Calculated properties

formula & space group & system & theory & remark & result \\
\hline
zinc-blende GaAs & F-43m & Se migration by the vacancy mechanism, path: the lowest for long-range travel, on As's site, paired with a vacancy of As, charge +2 & HSE06 & the pair may not be bound; a rival form or path lies close; the same calculation in r2SCAN missed its lab check & lowest principal value of the saddle's elastic dipole less the ground state's orientation average (positive if it expands the crystal) -3.2 eV; middle principal value of the saddle's elastic dipole less the ground state's orientation average (positive if it expands the crystal) 0.6 eV; highest principal value of the saddle's elastic dipole less the ground state's orientation average (positive if it expands the crystal) 14.8 eV \\
solid Co(C12H15Si)(cod) (C12H15Si has SMILES C[Si](C)(C)[c-]1ccc2ccccc21) & - & molecular crystal, space group Pbca, 8 formula units per primitive cell & rev-vdW-DF2 & - & mean Co-C bond length 2.075 Å; shortest intermolecular H-H contact 2.19 Å; shortest intermolecular C-C contact 3.35 Å; shortest intermolecular C-H contact 2.80 Å \\
6-layer stack of BN in Ab Ca Ab Bc Ab Bc stacking & - & sites lettered from the bottom, anions in capitals & rev-vdW-DF2 & not checked against measurements & lattice constant (fixed at the lone layer's) 2.509 Å; electrostatic potential step (vacuum above minus below) 141.8 mV; out-of-plane 2D polarization (positive upward) 1.256 pC/m \\
w-aluminum nitride & - & $\mathrm{Sc_{Al}}$-$\mathrm{Hf_{Al}}$, charge -1, spin 1, about Cs symmetry, nucleus: Al with 4 N at 1.84 to 1.89 Å, 3.24 Å from the atom with the most spin, mean of 2 alike & HSE06 & - & quadrupole coupling eQVzz/h of ²⁷Al 2.71 MHz; field-gradient asymmetry η 0.80; net spin on the atom (in its Voronoi cell) 0.011 electrons; net s spin on the atom (in its PAW sphere) 0.003 electrons; net p spin on the atom (in its PAW sphere) 0.004 electrons; net d spin on the atom (in its PAW sphere) 0.001 electrons \\
ferroelectric orthorhombic hafnium oxide & - & $\mathrm{Sc_{Hf}}$-$\mathrm{N_{O}}$, charge +1, spin 1/2, on the O site with 3 Hf at a mean 2.10 Å, about C1 symmetry, nucleus: O with 3 Hf at 2.04 to 2.13 Å, 2.56 Å from the atom with the most spin & r²SCAN on HSE06 geometries & the electron may be partly the host's own; in a test radical the isotropic part was over 25% off the all-electron value & isotropic ¹⁷O hyperfine coupling a -11.5 MHz; axial ¹⁷O hyperfine coupling b (A∥ = a + 2b) -5.89 MHz \\
amorphous-phase Ga$_2$O$_3$ & - & O atom (bonded to 3 Ga; 3.44 Å from the defect) at an O vacancy (charge 0; the missing O was bonded to 3 Ga; nearest metals Ga at 1.6 Å, Ga at 1.7 Å, Ga at 1.8 Å, Ga at 3.2 Å and Ga at 3.4 Å) & r2SCAN & not checked against measurements; a learned potential made the glass; with the core hole its sign may differ & initial-state O 1s binding-energy shift (relative to its element's mean in the defect-free film) 0.48 eV; initial-state O 1s binding-energy shift (relative to the same atom without the defect) 0.03 eV \\
zinc-blende ZnS & No. 216 & $\mathrm{Ag_{Zn}}$, in the growth that favours it most, with chemical potentials relative to the elements of -0.17 eV for Ag and -1.93 eV for Zn & r²SCAN with HSE06 band edges & not checked against measurements & formation energy with Fermi level at valence band top (charge -1) 1.93 eV; formation energy with Fermi level in mid gap 0.24 eV \\
m-zirconia & - & $\mathrm{Vac_{O}}$-$\mathrm{Sc_{Zr}}$, charge +2, spin 1/2, on the O site with 3 Zr at a mean 2.09 Å, about C1 symmetry, nucleus: Zr with 7 O at 2.05 to 2.36 Å, 2.36 Å from the atom with the most spin & HSE06 & - & quadrupole coupling eQVzz/h of ⁹¹Zr -38.2 MHz; field-gradient asymmetry η 0.48; net spin on the atom (in its Voronoi cell) -0.009 electrons; net s spin on the atom (in its PAW sphere) -0.002 electrons; net d spin on the atom (in its PAW sphere) -0.007 electrons \\
CH3Br adsorbed on Sc/Si-terminated ScSi(010) (axes c < a < b) & - & - & rev-vdW-DF2 & - & zero-point energy change on adsorption 0 eV; net Bader charge on the adsorbate -0.23 e; work function change on adsorption (one adsorbate per 1.16 nm²) -0.29 eV; highest harmonic wavenumber of the adsorbate 3111 cm-1 \\
amorphous In-Ga-Zn-O (In:Ga:Zn = 2:1:1) & - & In atom (bonded to 5 O; to 6 O without the defect; 2.16 Å from the defect) at an O vacancy (charge 0; the missing O was bonded to 1 In, 2 Ga and 1 Zn; nearest metals Ga at 1.6 Å, Ga at 1.6 Å, In at 2.2 Å, Zn at 2.4 Å and In at 3.7 Å) & LAK on r²SCAN geometries & such values missed their lab check, which had only other elements; a learned potential made the glass; the sign means little, as η is near 1 & quadrupole coupling C_Q of ¹¹⁵In -204 MHz \\
bare NiSi(010), in the setting Pnma, whose b is the shortest axis & - & Sn atom (in C6H18N3Sn; bonded to 3 N, and to Ni of the surface) of reacted Sn(NMe2)4 (split into C6H18N3Sn (on Ni and Si) and C2H6N (on Si)), coverage 0.44 per nm² & r²SCAN ΔSCF on r²SCAN+rVV10 geometries & not checked against measurements; the thin slab distorts; the surface is metastable, as it has a lower form; other products may be lower & core-level Sn 3d5/2 binding-energy shift (relative to Sn bonded to 4 N in gaseous Sn(NMe2)4, after adding the adsorbate-free surface's work function) -0.62 eV; initial-state part of the Sn 3d5/2 shift (relative to Sn bonded to 4 N in gaseous Sn(NMe2)4, after adding the adsorbate-free surface's work function) 1.68 eV; final-state (screening) part of the Sn 3d5/2 shift (relative to Sn bonded to 4 N in gaseous Sn(NMe2)4, after adding the adsorbate-free surface's work function) -2.30 eV \\
gaseous Ta(NMe2)2 & - & name: bis(dimethylamido)tantalum & G0W0@ωB97X-D3(BJ)//ωB97X-D3(BJ) & not checked against measurements & binding energy of occupied level 13 (counted from the highest, with levels of like energy grouped) 16.2 eV; binding energy of occupied level 14 (counted from the highest, with levels of like energy grouped) 20.0 eV; binding energy of occupied level 15 (counted from the highest, with levels of like energy grouped) 23.0 eV; binding energy of occupied level 16 (counted from the highest, with levels of like energy grouped) 27.3 eV \\